Al(N(CH3)2)(Me-amd) adsorbed on Al-terminated Ni2Al3(10-11), Me-amd: N,N'-dimethylacetamidinate by rev-vdW-DF2 → C-C bond length within the adsorbate 1.52 Å